HSE06//r2SCAN+rVV10 run on reconstructed bare β-Ga2O3(010) after substitution of F for O (2.9 O sites per nm², 2 F per site), cell area 1.37 nm² (remark: a rebuilt layer, which a real surface needn't reach) finished: highest occupied level of the slab's upper half (relative to vacuum) = -8.23 eV, lowest unoccupied level of the slab's upper half (relative to vacuum) = -4.17 eV
r2SCAN+rVV10 run on pristine rutile TiO2(110) after adsorption of 7.8 HF/nm², cell area 1.15 nm² (remark: a rebuilt layer, which a real surface needn't reach; sensitive to the slab's thickness) finished: highest occupied level of the slab's upper half (relative to vacuum) = -7.39 eV, lowest unoccupied level of the slab's upper half (relative to vacuum) = -5.00 eV
r2SCAN+rVV10 run on initially clean m-HfO2(001) with 11.4 HBr/nm² adsorbed (rearranged structure), cell area 1.05 nm² (remark: a rebuilt layer, which a real surface needn't reach) finished: highest occupied level of the slab's upper half (relative to vacuum) = -7.27 eV, lowest unoccupied level of the slab's upper half (relative to vacuum) = -3.74 eV
r2SCAN+rVV10 run on initially bare α-quartz SiO2(0001), closed by siloxane bridges, after replacing 1.4 O per nm² by 2 Cl each, 1.44 nm² cell (remark: a rebuilt layer, which a real surface needn't reach) finished: highest occupied level of the slab's upper half (relative to vacuum) = -8.53 eV, lowest unoccupied level of the slab's upper half (relative to vacuum) = -2.35 eV
r2SCAN+rVV10 run on HBr-treated amorphous InGaZnO4 (bare before treatment, 1.7 HBr/nm² adsorbed), cell area 1.16 nm² (remark: a rebuilt layer, which a real surface needn't reach; one patch of a glass that a learned potential made) finished: highest occupied level of the slab's upper half (relative to vacuum) = -7.15 eV, lowest unoccupied level of the slab's upper half (relative to vacuum) = -5.40 eV
HSE06//r2SCAN+rVV10 run on a rearranged form of fluorinated wurtzite ZnO(10-10), with F, after replacing 2.2 O per nm² by 2 F each, 1.34 nm² cell (remark: a rebuilt layer, which a real surface needn't reach) finished: highest occupied level of the slab's upper half (relative to vacuum) = -8.69 eV, lowest unoccupied level of the slab's upper half (relative to vacuum) = -5.45 eV
r2SCAN+rVV10 run on hydroxylated rutile SnO2(110), with 4.7 terminal OH and 4.7 bridging OH per nm², after adsorbing 0.8 HCl per nm², cell area 1.29 nm² (remark: sensitive to the slab's thickness) finished: highest occupied level of the slab's upper half (relative to vacuum) = -7.47 eV, lowest unoccupied level of the slab's upper half (relative to vacuum) = -5.24 eV
r2SCAN+rVV10 run on (2×1) Si(100) with H on every dimer atom, one each, after 0.8 nm⁻² of the H is displaced by F, cell area 1.18 nm² (remark: this method missed its lab check on level shifts) finished: highest occupied level of the slab's upper half (relative to vacuum) = -5.40 eV, lowest unoccupied level of the slab's upper half (relative to vacuum) = -3.98 eV